Simulation summary

Within hybrid DFT (HSE06), a neutral Ti vacancy defect (14-fold site) in Rh5Ti4Sc in P4/mmm (40-atom cell, from the pure elements) (remark: doubtful: it includes the strain energy of another functional's geometry) is found to have a formation enthalpy of 1.60 eV.
Substitutional I on the Cl site (site 2 of 3) in ZnTlCl3 in Cc (1 in 18) was studied in RS-DDH, where its calculated maximum gap around the Fermi energy equals 6.181 eV and its calculated HOMO-LUMO energy gap ΔEHL equals 6.181 eV.
Within DFT (r2SCAN), the Rh3V (111) surface in Pm-3m (6.5 Å film) is found to have a γ_surf of 2.52 J m-2.
Within r2SCAN+rVV10, the Ni3Pt2B2 (110) surface in C2/m (8.4 Å film) is found to have a vacuum work function of 5.41 eV.